Calculated properties

Cu2Lu (Imma), grain-boundary-free, perfectly rough surfaces (p = 0), orientationally averaged
functional: PBEsol + a Boltzmann size-effect model
remark: not checked against measurements; its bulk resistivity comes from a calculation that missed its lab check
295 K resistivity of a 5 nm-thick film: 32.8 μΩ·cm
295 K resistivity of a 10 nm-thick film: 25.7 μΩ·cm
295 K resistivity of a 20 nm-thick film: 22.0 μΩ·cm
295 K resistivity of a 50 nm-thick film: 19.8 μΩ·cm

HfAu3 (Pmmn), (100) top surface, current in that plane and perpendicular to [001], single crystal with fully diffuse surfaces, with the a axis shorter than b
functional: r2SCAN + a Boltzmann size-effect model
remark: not checked against measurements; its bulk resistivity comes from a calculation that missed its lab check
295 K resistivity of a 5 nm-thick film: 24.1 μΩ·cm
295 K resistivity of a 10 nm-thick film: 19.4 μΩ·cm
295 K resistivity of a 20 nm-thick film: 16.8 μΩ·cm

Rh3Li (Imm2), (111)-oriented single crystal, current in the (111) plane at 90° to [10-1], completely diffuse boundary scattering at the surfaces
functional: r2SCAN + a Boltzmann size-effect model
remark: not checked against measurements; its bulk resistivity comes from a calculation that missed its lab check
295 K resistivity of a 5 nm-thick film: 27.8 μΩ·cm
295 K resistivity of a 10 nm-thick film: 22.8 μΩ·cm
295 K resistivity of a 20 nm-thick film: 20.2 μΩ·cm

CoYSi2 (Cmcm), grain-boundary-free, perfectly rough surfaces (p = 0), orientationally averaged
functional: PBEsol + a Boltzmann size-effect model
remark: not checked against measurements; its bulk resistivity comes from a calculation that missed its lab check
295 K resistivity of a 5 nm-thick film: 53.8 μΩ·cm
295 K resistivity of a 10 nm-thick film: 44.4 μΩ·cm
295 K resistivity of a 20 nm-thick film: 39.7 μΩ·cm
295 K resistivity of a 50 nm-thick film: 37.1 μΩ·cm